{"formula": "Zr-Cu-Zn compound Zr3CuZn2", "sg": "No. 123", "xc": "DFT-PBEsol", "average volume per atom [A^3/atom]": 17.5}
{"formula": "tantalum palladium silicide Ta2PdSi2", "sg": "No. 71", "xc": "DFT-r2SCAN", "average volume per atom [A^3/atom]": 15.0}